Calculated properties

Mo diffusion along the coincidence interface between Ru (0001) and the N-terminated (111) face of TiN, near-coincidence 16:13 cell, rotated through 13.9°, TiN layer under 0.3% and 0.3% in-plane strain | PBEsol (remark: the same calculation in r2SCAN missed its lab check; an idealized interface) | energy difference between substitutional Mo and the most stable state of Mo there 0.00 eV | relative stability of the Mo_Ru–V_Ru pair (energy above the most stable Mo state there) 1.13 eV
Mo diffusion along the coincidence interface of Ru(0001) with β-Si3N4(0001), near-coincidence 25:3 cell, rotated through 30°, Si₃N₄ layer under 2.6% and 2.6% in-plane strain | r²SCAN (remark: this method missed its lab check; an idealized interface) | energy difference between substitutional Mo and the most stable state of Mo there 0.00 eV | relative stability of the Mo_Ru–V_Ru pair (energy above the most stable Mo state there) 1.11 eV | ΔE of the Mo interstitial or interstitialcy vs. the most stable Mo configuration there 1.70 eV
Mo diffusing along the Rh(111)/TiN(111) CSL interface (N termination), near-coincidence 16:13 cell, rotated through 13.9°, TiN layer under -0.4% and -0.4% in-plane strain | r²SCAN (remark: this method missed its lab check; an idealized interface) | energy difference between substitutional Mo and the most stable state of Mo there 0.00 eV | relative stability of the Mo_Rh–V_Rh pair (energy above the most stable Mo state there) 0.42 eV